* Cs3MnO3 (space group P1): optPBE-vdW largest spin moment on one atom 3.261 μB